First-principles data

A neutral Al antisite on the In site (site 1 of 3) in trigonal ordered In₀.₅Al₀.₅Sb (space group P3m1) (calculated in a cell of 36 atoms) was studied in DFT-PBEsol, where its average outward breathing displacement of the defect's nearest neighbours equals -0.116 Å and its largest host-atom relaxation distance equals 0.135 Å.

Within rev-vdW-DF2, a neutral interstitial H atom in trigonal ScGe₂SbTe₅ (space group P3m1) (calculated in a cell of 36 atoms) is found to have a largest host-atom relaxation distance of 0.124 Å.

Within DFT-PBEsol, the (100) surface of Nb2C (space group Pnma) (16.3 Å film) is found to have a surface formation energy of 3.43 J/m².

Within DFT-PBEsol, Pb replacing In in rhombohedral InAlO₃ (space group R3c) (1/8 substitution) is found to have an energy of substitution of 2.36 eV.

MgPdPt2N3F3 (space group Pm) was studied in DFT-PBEsol (remark: doubtful: it includes the strain energy of another functional's geometry), where its energy relative to the composition-weighted average of MgPt₃N₃F₃ and MgPd₃N₃F₃ in their Pm forms equals -52.25 meV per atom.

Within DFT (LDA), Br substituting for Te in Mg2TeSe (space group P-4m2) (1 in 8) is found to have a calculated energy of the lowest unoccupied state relative to the highest occupied state of 0.000 eV.

Within HSE06@PBE, the (001) facet of rock-salt lithium chloride (space group Fm3̄m) (12.8 Å thick) is found to have a calculated band gap of 7.11 eV. In the lab, bulk LiCl (NaCl structure, Fm-3m) shows a band gap of 9.5 eV (approximate value).

The (101̄0) facet of trigonal ZrTi₂N₃ (space group P3̄m1) (10.6 Å thick) was studied in DFT-PBE, where its WF equals 3.98 eV.

Within DFT-r2SCAN, Sr replacing K in tetragonal K₂MgH₄ (space group I4/mmm) (+3.6% biaxial strain in the (001) plane, 1/18 doping) is found to have a calculated largest gap near E_F of 3.835 eV and a calculated energy of the lowest unoccupied state relative to the highest occupied state of 0.000 eV.

The (010) facet of monoclinic ordered In₀.₂₅Ga₀.₂₅Al₀.₅Sb (space group Cm) (8.8 Å thick) was studied in PET-OMat-S (machine-learned potential), where its surface formation energy equals 0.45 J/m².

In3Ga2AlP6 (space group Pm) was studied in DFT-PBE, where its cell volume per atom equals 23.5 Å^3/atom.

Sb replacing As (next to 4 Al) in monoclinic InGaAl₄As₆ (space group P2) (1/12 substitution) was studied in DFT-PBEsol, where its calculated largest gap near E_F equals 0.966 eV and its calculated energy of the lowest unoccupied state relative to the highest occupied state equals 0.966 eV.

tetragonal Cu₃MgCd₂P₄ (space group P4̄2m) was studied in DFT-PBEsol, where its cell volume per atom equals 18.0 Å^3/atom.

Within vdW-DF-cx, a neutral Zn vacancy (site 2 of 3) in monoclinic CdZn₆O₇ (space group C2/m) (42-atom supercell, referenced to the pure elements) (remark: doubtful: it includes the strain energy of another functional's geometry) is found to have a formation enthalpy of 4.87 eV.

A 2D slab of rhombohedral Sc₂F₃Br₃ (space group R3) (thickness of 2 layers) was studied in DFT (LDA) (remark: doubtful), where its E_vac − E_VBM equals 5.94 eV.

Within DFT (LDA), a thin (100)-oriented layer of Pd₂PtCo₃O₆ (around 13 Å in thickness, indices relative to the ordered structure's axes, outermost O exchanged for Se) is found to have a calculated band gap of 0.00 eV.